Computed values

Calculations on an extra Ru atom in amorphous sp²-bonded BN (Fermi level at mid-gap) with r2SCAN meta-GGA (remark: not checked against measurements; the glass is a bond-switching model) yield a preferred charge state of 0.00 e.

Calculations on P on N's site at the threading edge (a-type) dislocation in GaN [P63mc] (Burgers vector 1/3⟨11-20⟩, line along [0001], glide plane (1-100), core structure: 5/7 ring, one defect per 10.4 Å of line) with HSE06 on r2SCAN geometries (remark: not checked against measurements) yield an equilibrium charge state q at the dislocation core for E_F = E_VBM + 51% of E_g of 1 e, a ground-state charge of the defect in bulk material away from the dislocation, Fermi level 51% of the gap above the valence band edge of 0.00 e, a (+1/0) transition level above the bulk valence band maximum for the defect at the dislocation core of 1.79 eV and a Fermi level above the bulk VBM at which the defect in the bulk changes between charge states +1 and 0 of 0.04 eV.

Calculations on an interstitial Li in porous organosilicate glass (SiCOH) (methyl:Si ratio 2:3) (electron chemical potential at midgap) with DD-PBE0 on r2SCAN geometries (remark: not checked against measurements; the glass is a bond-switching model) yield a preferred charge state of 1 e.

Calculations on an excess La atom in non-crystalline TiO₂ (electron chemical potential at midgap) with HSE06 on r2SCAN geometries (remark: not checked against measurements; a learned potential made the glass) yield a preferred charge state of 3 e.

With HSE06 on r2SCAN geometries, we obtain for Pt substituting for Ge at an undissociated screw dislocation in germanium (Ge) [Fd3̄m] (Burgers vector 1/2⟨110⟩, line along ⟨110⟩, core structure: glide set, reconstructed with a double period, one defect per 16.1 Å of line) (remark: not checked against measurements; an electronic state is unsure) an equilibrium charge state q at the dislocation core for E_F = E_VBM + 48% of E_g of 0.00 e, a ground-state charge of the defect in bulk material away from the dislocation, Fermi level 48% of the gap above the valence band edge of 0.00 e, a Fermi level above the bulk VBM at which the defect in the bulk changes between charge states +1 and 0 of 0.08 eV, a Fermi level above the bulk VBM at which the defect in the bulk changes between charge states 0 and -1 of 0.47 eV and a Fermi level above the bulk VBM at which the defect in the bulk changes between charge states -1 and -2 of 0.67 eV.

Calculations on P-site In at a perfect 60° dislocation with P core in indium(III) phosphide (InP) [F4̄3m] (Burgers vector 1/2⟨110⟩, line along ⟨110⟩, glide plane (111), core structure: glide set, with a 5/7 ring and a single period, one defect per 16.7 Å of line) with HSE06 on r2SCAN geometries (remark: not checked against measurements) yield an equilibrium charge state q at the dislocation core for E_F = E_VBM + 63% of E_g of 2 e, a ground-state charge of the defect in bulk material away from the dislocation, Fermi level 63% of the gap above the valence band edge of 0.00 e, a Fermi level above the bulk VBM at which the defect in the bulk changes between charge states +2 and +1 of 0.18 eV, a Fermi level above the bulk VBM at which the defect in the bulk changes between charge states +1 and 0 of 0.73 eV, a Fermi level above the bulk VBM at which the defect in the bulk changes between charge states 0 and -1 of 0.97 eV and a Fermi level above the bulk VBM at which the defect in the bulk changes between charge states -1 and -2 of 1.29 eV.

With DD-PBE0 on r2SCAN geometries, we obtain for an extra Ru atom in amorphous GeSe2 (Fermi level at mid-gap) (remark: not checked against measurements; a learned potential made the glass; the guest binds to a flaw of the glass in some cells) a preferred charge state of 0.00 e.

With PBEsol on r2SCAN geometries, we obtain for La_i in a-SiOCN:H (11% H) (electron chemical potential at midgap) (remark: not checked against measurements; the glass is a bond-switching model) a preferred charge state of 1 e.

With r2SCAN+rVV10 on r2SCAN geometries, we obtain for an excess Zn atom in non-crystalline InGaZnO₄ (electron chemical potential at midgap) (remark: not checked against measurements; a learned potential made the glass) a preferred charge state of 2 e.

Calculations on an extra Cd atom in hydrogenated amorphous silicon carbonitride (SiCN:H) with 39% H (Fermi level at mid-gap) with HSE06 on r2SCAN geometries (remark: not checked against measurements; the glass is a bond-switching model; no lower charge was tried) yield a preferred charge state of 0.00 e.

Calculations on one extra Mg atom in carbon-doped silicon oxide (SiCOH) with a 1:3 methyl-to-Si ratio (electron chemical potential at midgap) with HSE06 on r2SCAN geometries (remark: not checked against measurements; the glass is a bond-switching model) yield a preferred charge state of 2 e.

Calculations on an excess K atom in non-crystalline Zr₂Al₂O₇ (electron chemical potential at midgap) with HSE06 on r2SCAN geometries (remark: not checked against measurements; a learned potential made the glass) yield a preferred charge state of 1 e.

With HSE06 on r2SCAN geometries, we obtain for Ga-site Si in the core of the 30° Ga-core Shockley partial in gallium(III) arsenide (GaAs) [F4̄3m] (Burgers vector 1/6⟨112⟩, line along ⟨110⟩, glide plane (111), core structure: glide set, with its core atoms paired along the line, one defect per 16.0 Å of line) (remark: not checked against measurements) a ground-state charge of the core-segregated defect with E_F at the middle of the band gap of 1 e and a lowest-formation-energy charge state in the bulk crystal, E_F at midgap of 1 e.

Calculations on Mo interstitial at the 90° Shockley partial dislocation in elemental silicon (Si) [Fd3̄m] (Burgers vector 1/6⟨112⟩, line along ⟨110⟩, glide plane (111), core structure: glide set, with the double-period reconstruction, one defect per 15.4 Å of line) with HSE06 on r2SCAN geometries (remark: not checked against measurements) yield a ground-state charge of the core-segregated defect with E_F at the middle of the band gap of 0.00 e, a lowest-formation-energy charge state in the bulk crystal, E_F at midgap of 0.00 e, a (+1/0) transition level above the bulk valence band maximum for the defect at the dislocation core of 0.31 eV and a Fermi level above the bulk VBM at which the defect in the bulk changes between charge states +1 and 0 of 0.31 eV.

With PBEsol on r2SCAN geometries, we obtain for an extra Na atom in organosilicate glass (SiCOH) with two methyl groups to three Si (Fermi level at mid-gap) (remark: not checked against measurements; the glass is a bond-switching model) a preferred charge state of 1 e.

With r2SCAN+rVV10 on r2SCAN geometries, we obtain for an excess Mo atom in non-crystalline La₂O₃ (electron chemical potential at midgap) (remark: not checked against measurements; a learned potential made the glass) a preferred charge state of 5 e.

Calculations on an interstitial Mg atom in a-SiC:H with 42% H (electron chemical potential at midgap) with r2SCAN meta-GGA (remark: not checked against measurements; the glass is a bond-switching model; no lower charge was tried) yield a preferred charge state of 0.00 e.

Calculations on an extra Ga atom in phosphosilicate glass with one P to eight Si (Fermi level at mid-gap) with PBEsol on r2SCAN geometries (remark: not checked against measurements; the glass is a bond-switching model) yield a preferred charge state of 1 e.

Calculations on an interstitial Ru in porous organosilicate glass (SiCOH) (methyl:Si ratio 2:3) (electron chemical potential at midgap) with PBEsol on r2SCAN geometries (remark: not checked against measurements; the glass is a bond-switching model) yield a preferred charge state of 0.00 e.

With r2SCAN+rVV10 on r2SCAN geometries, we obtain for an excess Be atom in non-crystalline Al₂O₃ (electron chemical potential at midgap) (remark: not checked against measurements; a learned potential made the glass) a preferred charge state of 2 e.

Calculations on an interstitial Ca in OSG (SiCOH) (a quarter of bridging linkages CH₂) (electron chemical potential at midgap) with DD-PBE0 on r2SCAN geometries (remark: not checked against measurements; the glass is a bond-switching model) yield a preferred charge state of 2 e.

Calculations on Sn dissolved interstitially in low-k organosilicate glass (SiCOH) with two CH3 groups for every three Si (electron chemical potential at midgap) with HSE06 on r2SCAN geometries (remark: not checked against measurements; the glass is a bond-switching model; a higher charge may be more stable; no lower charge was tried) yield a preferred charge state of 0.00 e.

Calculations on an excess Rh atom in non-crystalline Si₃N₄ (electron chemical potential at midgap) with r2SCAN meta-GGA (remark: not checked against measurements; a learned potential made the glass; no lower charge was tried; the guest binds to a flaw of the glass in some cells) yield a preferred charge state of -1 e.

With r2SCAN+rVV10 on r2SCAN geometries, we obtain for an extra Al atom in amorphous Ga2O3 (Fermi level at mid-gap) (remark: not checked against measurements; a learned potential made the glass) a preferred charge state of 3 e.